{"formula": "NiAs-type nickel polonide", "case": "substitutional Mn impurity at the Ni site (MnNi), 1/16 substitution", "xc": "DFT-PBEsol", "electronic DOS in a window of about ±0.4 eV centered on the Fermi energy [states/eV per atom]": 0.648, "DOS spin polarization near EF [%]": -4.29, "total magnetic moment per cell [Bohr magnetons]": 3.524, "highest spin magnetic moment among all atomic sites [Bohr magnetons]": 3.325}